{"compound": "amorphous In-Zn mixed oxide with a molar In-to-Zn ratio of 1:1", "system": "Zn atom (bonded to 4 O; 2.46 Å from the defect) at an O vacancy holding two H (charge +2; as one H on metal and a hydroxyl; the missing O was bonded to 2 In and 1 Zn; nearest metals Zn at 1.9 Å, In at 2.0 Å, In at 2.3 Å, In at 3.2 Å and In at 3.4 Å)", "method": "DFT-r2SCAN", "remark": "not checked against measurements; a learned potential made the glass; without the cell's charged background, about 0.2 eV higher per unit of positive charge; with the core hole its sign may differ", "initial-state contribution to the Zn 1s binding energy shift from the average over Zn atoms in the defect-free film [eV]": 0.21, "initial-state contribution to the Zn 1s binding energy shift, referenced to the same atom with no defect present [eV]": 0.25}
{"compound": "amorphous oxide with a metal composition of In:Ga:Zn = 4:2:3", "system": "Zn atom (bonded to 4 O; to 5 O without the defect; 1.87 Å from the defect) at an O vacancy (charge 0; the missing O was bonded to 2 In, 1 Ga and 1 Zn; nearest metals In at 1.7 Å, Zn at 1.9 Å, In at 2.5 Å, Ga at 2.6 Å and Zn at 3.5 Å)", "method": "DFT-r2SCAN", "remark": "not checked against measurements; a learned potential made the glass; it may ionize in a larger cell; with the core hole its sign may differ", "initial-state contribution to the Zn 1s binding energy shift from the average over Zn atoms in the defect-free film [eV]": 0.31, "initial-state contribution to the Zn 1s binding energy shift, referenced to the same atom with no defect present [eV]": 0.56}
{"compound": "amorphous oxide with a metal composition of In:Ga:Zn = 1:3:6", "system": "Zn atom (bonded to 4 O; 2.71 Å from the defect) at interstitial H (charge -1; as a hydroxyl; nearest metals Ga at 2.3 Å, Zn at 2.4 Å, Zn at 2.7 Å, Zn at 2.8 Å and In at 3.0 Å)", "method": "DFT-r2SCAN", "remark": "not checked against measurements; a learned potential made the glass; metals trap two of the electrons, and in HSE06 such forms are almost never as stable as charge +1; without the cell's charged background, about 0.2 eV higher per unit of positive charge; with the core hole its sign may differ", "initial-state contribution to the Zn 1s binding energy shift from the average over Zn atoms in the defect-free film [eV]": 0.22, "initial-state contribution to the Zn 1s binding energy shift, referenced to the same atom with no defect present [eV]": 0.25}
{"compound": "amorphous In-Zn oxide (In:Zn = 1:3)", "system": "Zn atom (neighbours O at 1.95, 1.95 and 2.00 Å; H at 1.58 Å; nearest metal Zn at 2.83 Å; 1.58 Å from the defect) at an O vacancy holding two H (charge 0; as two H on metals; the missing O was bonded to 1 In and 3 Zn; nearest metals Zn at 1.9 Å, Zn at 2.1 Å, Zn at 2.2 Å, In at 2.3 Å and Zn at 3.0 Å)", "method": "DFT-r2SCAN", "remark": "not checked against measurements; a learned potential made the glass; with the core hole its sign may differ", "initial-state contribution to the Zn 1s binding energy shift from the average over Zn atoms in the defect-free film [eV]": 0.62, "initial-state contribution to the Zn 1s binding energy shift, referenced to the same atom with no defect present [eV]": 0.46}
{"compound": "amorphous InGaZnO4 of low density (5.53 g/cm³)", "system": "Zn atom (bonded to 4 O; 3.30 Å from the defect) at an O vacancy holding two H (charge 0; as two H on metals; the missing O was bonded to 3 In and 1 Ga; nearest metals Ga at 1.9 Å, In at 2.3 Å, In at 2.4 Å, In at 2.8 Å and In at 3.6 Å)", "method": "DFT-r2SCAN", "remark": "not checked against measurements; a learned potential made the glass; includes a lasting rearrangement of the glass; with the core hole its sign may differ", "initial-state contribution to the Zn 1s binding energy shift from the average over Zn atoms in the defect-free film [eV]": -0.05, "initial-state contribution to the Zn 1s binding energy shift, referenced to the same atom with no defect present [eV]": 0.00}
{"compound": "amorphous In-Zn oxide (In:Zn = 5:1)", "system": "Zn atom (bonded to 4 O; 3.27 Å from the defect) at interstitial H (charge -1; as H on metal; nearest metals In at 1.9 Å, In at 2.0 Å, In at 2.2 Å, In at 3.2 Å and Zn at 3.3 Å)", "method": "DFT-r2SCAN", "remark": "not checked against measurements; a learned potential made the glass; usually not the lowest form at this charge; without the cell's charged background, about 0.2 eV higher per unit of positive charge; with the core hole its sign may differ", "initial-state contribution to the Zn 1s binding energy shift from the average over Zn atoms in the defect-free film [eV]": -0.03, "initial-state contribution to the Zn 1s binding energy shift, referenced to the same atom with no defect present [eV]": -0.05}
{"compound": "amorphous oxide with a metal composition of In:Ga:Zn = 2:1:3", "system": "Zn atom (bonded to 4 O; 2.93 Å from the defect) at interstitial H (charge +1; as a hydroxyl; nearest metals Zn at 2.3 Å, Zn at 2.3 Å, Zn at 2.7 Å, Zn at 2.7 Å and Ga at 2.8 Å)", "method": "DFT-r2SCAN", "remark": "not checked against measurements; a learned potential made the glass; without the cell's charged background, about 0.2 eV higher per unit of positive charge; with the core hole its sign may differ", "initial-state contribution to the Zn 1s binding energy shift from the average over Zn atoms in the defect-free film [eV]": 0.18, "initial-state contribution to the Zn 1s binding energy shift, referenced to the same atom with no defect present [eV]": -0.11}
{"compound": "amorphous Ga-Zn mixed oxide with a molar Ga-to-Zn ratio of 1:5", "system": "Zn atom (bonded to 3 O; to 4 O without the defect; 3.90 Å from the defect) at an O vacancy (charge 0; the missing O was bonded to 4 Zn; nearest metals Zn at 1.5 Å, Zn at 1.6 Å, Zn at 2.3 Å, Zn at 2.4 Å and Zn at 3.6 Å)", "method": "DFT-r2SCAN", "remark": "not checked against measurements; a learned potential made the glass; with the core hole its sign may differ", "initial-state contribution to the Zn 1s binding energy shift from the average over Zn atoms in the defect-free film [eV]": 0.67, "initial-state contribution to the Zn 1s binding energy shift, referenced to the same atom with no defect present [eV]": 0.47}
{"compound": "amorphous In-Ga-Zn oxide (In:Ga:Zn = 1:1:4)", "system": "Zn atom (bonded to 4 O; 3.71 Å from the defect) at an O vacancy holding one H (charge +1; as H on metal; the missing O was bonded to 4 Zn; nearest metals Zn at 2.1 Å, Zn at 2.3 Å, Zn at 2.4 Å, Zn at 2.6 Å and Zn at 3.3 Å)", "method": "DFT-r2SCAN", "remark": "not checked against measurements; a learned potential made the glass; includes a lasting rearrangement of the glass; without the cell's charged background, about 0.2 eV higher per unit of positive charge; with the core hole its sign may differ", "initial-state contribution to the Zn 1s binding energy shift from the average over Zn atoms in the defect-free film [eV]": 0.40, "initial-state contribution to the Zn 1s binding energy shift, referenced to the same atom with no defect present [eV]": -0.13}
{"compound": "amorphous oxide with a metal composition of In:Ga:Zn = 1:3:2", "system": "Zn atom (bonded to 4 O; 2.94 Å from the defect) at an O vacancy holding two H (charge +2; as one H on metal and a hydroxyl; the missing O was bonded to 1 In, 1 Ga and 2 Zn; nearest metals Ga at 1.7 Å, Zn at 2.1 Å, Zn at 2.3 Å, In at 2.8 Å and Ga at 3.5 Å)", "method": "DFT-r2SCAN", "remark": "not checked against measurements; a learned potential made the glass; without the cell's charged background, about 0.2 eV higher per unit of positive charge; with the core hole its sign may differ", "initial-state contribution to the Zn 1s binding energy shift from the average over Zn atoms in the defect-free film [eV]": -0.03, "initial-state contribution to the Zn 1s binding energy shift, referenced to the same atom with no defect present [eV]": -0.03}
{"compound": "amorphous oxide with a metal composition of In:Ga:Zn = 5:1:6", "system": "Zn atom (bonded to 5 O; 3.93 Å from the defect) at interstitial H (charge -1; as a hydroxyl; nearest metals Zn at 2.4 Å, Ga at 2.5 Å, Zn at 2.6 Å, In at 2.8 Å and In at 3.0 Å)", "method": "DFT-r2SCAN", "remark": "not checked against measurements; a learned potential made the glass; it may ionize in a larger cell; metals trap two of the electrons, and in HSE06 such forms are almost never as stable as charge +1; without the cell's charged background, about 0.2 eV higher per unit of positive charge; with the core hole its sign may differ", "initial-state contribution to the Zn 1s binding energy shift from the average over Zn atoms in the defect-free film [eV]": 0.07, "initial-state contribution to the Zn 1s binding energy shift, referenced to the same atom with no defect present [eV]": 0.06}
{"compound": "amorphous Ga-Zn mixed oxide with a molar Ga-to-Zn ratio of 1:2", "system": "Zn atom (bonded to 4 O; 2.83 Å from the defect) at interstitial H (charge -1; as H on metal; nearest metals Ga at 1.6 Å, Zn at 1.8 Å, Zn at 2.8 Å, Ga at 2.9 Å and Ga at 2.9 Å)", "method": "DFT-r2SCAN", "remark": "not checked against measurements; a learned potential made the glass; usually not the lowest form at this charge; without the cell's charged background, about 0.2 eV higher per unit of positive charge; with the core hole its sign may differ", "initial-state contribution to the Zn 1s binding energy shift from the average over Zn atoms in the defect-free film [eV]": 0.04, "initial-state contribution to the Zn 1s binding energy shift, referenced to the same atom with no defect present [eV]": -0.20}
{"compound": "amorphous In-Zn mixed oxide with a molar In-to-Zn ratio of 1:2", "system": "Zn atom (bonded to 4 O; 3.12 Å from the defect) at interstitial H (charge +1; as a hydroxyl; nearest metals Zn at 2.5 Å, In at 2.5 Å, In at 2.7 Å, In at 2.7 Å and In at 2.8 Å)", "method": "DFT-r2SCAN", "remark": "not checked against measurements; a learned potential made the glass; without the cell's charged background, about 0.2 eV higher per unit of positive charge; with the core hole its sign may differ", "initial-state contribution to the Zn 1s binding energy shift from the average over Zn atoms in the defect-free film [eV]": 0.60, "initial-state contribution to the Zn 1s binding energy shift, referenced to the same atom with no defect present [eV]": 0.09}
{"compound": "amorphous In-Zn mixed oxide with a molar In-to-Zn ratio of 1:5", "system": "Zn atom (bonded to 5 O; 2.81 Å from the defect) (the higher in shift of 2 such) at interstitial H (charge +1; as a hydroxyl; nearest metals Zn at 2.4 Å, In at 2.8 Å, Zn at 2.8 Å, Zn at 2.8 Å and In at 2.9 Å)", "method": "DFT-r2SCAN", "remark": "not checked against measurements; a learned potential made the glass; includes a lasting rearrangement of the glass; without the cell's charged background, about 0.2 eV higher per unit of positive charge; with the core hole its sign may differ", "initial-state contribution to the Zn 1s binding energy shift from the average over Zn atoms in the defect-free film [eV]": 0.07, "initial-state contribution to the Zn 1s binding energy shift, referenced to the same atom with no defect present [eV]": 0.08}
{"compound": "amorphous oxide with a metal composition of In:Ga:Zn = 3:2:1", "system": "Zn atom (neighbours O at 1.88, 1.95, 2.01 and 2.28 Å; nearest metal Ga at 2.87 Å; 2.53 Å from the defect) at an O vacancy (charge +2; the missing O was bonded to 2 In, 1 Ga and 1 Zn; nearest metals Zn at 2.5 Å, In at 2.8 Å, Ga at 2.8 Å, In at 3.3 Å and In at 3.5 Å)", "method": "DFT-r2SCAN", "remark": "not checked against measurements; a learned potential made the glass; includes a lasting rearrangement of the glass; without the cell's charged background, about 0.2 eV higher per unit of positive charge; with the core hole its sign may differ", "initial-state contribution to the Zn 1s binding energy shift from the average over Zn atoms in the defect-free film [eV]": 0.83, "initial-state contribution to the Zn 1s binding energy shift, referenced to the same atom with no defect present [eV]": 0.57}
{"compound": "amorphous oxide with a metal composition of In:Ga:Zn = 1:2:1", "system": "Zn atom (bonded to 4 O; 3.63 Å from the defect) at an O vacancy holding one H (charge +1; as H on metal; the missing O was bonded to 1 In, 2 Ga and 1 Zn; nearest metals Ga at 1.8 Å, Ga at 2.1 Å, In at 2.2 Å, Zn at 2.4 Å and Zn at 3.6 Å)", "method": "DFT-r2SCAN", "remark": "not checked against measurements; a learned potential made the glass; without the cell's charged background, about 0.2 eV higher per unit of positive charge; with the core hole its sign may differ", "initial-state contribution to the Zn 1s binding energy shift from the average over Zn atoms in the defect-free film [eV]": 0.37, "initial-state contribution to the Zn 1s binding energy shift, referenced to the same atom with no defect present [eV]": 0.05}